Calculated properties

compound, case, functional, remark, nuclear quadrupole coupling constant C_Q of ¹⁷O [MHz]
InGaZnO4 in a low-density amorphous state at 5.53 g/cm³, "O atom (bonded to 2 In and 1 Zn at 1.86 to 2.06 Å), quenched structure 8, no defects", r2SCAN with semicore states, such values missed their lab check; a learned potential made the glass, 5.30